alpha-Al2O3 (space group R-3c), Os on Al's site, charge -2, spin 1/2, about C1 symmetry, nucleus: Os with 6 O at 2.08 to 2.39 Å, part of the defect and with the most spin
functional: PBEsol on HSE06 geometries
remark: transition-metal guests' couplings missed their lab check; this charge is never the stable one; much of the isotropic part may be the PAW potential's error; the PAW potential made test molecules' isotropic parts too large; the orbital term is left out, and may be large; the isotropic part lacks core polarization
¹⁸⁹Os isotropic hyperfine coupling constant: 975 MHz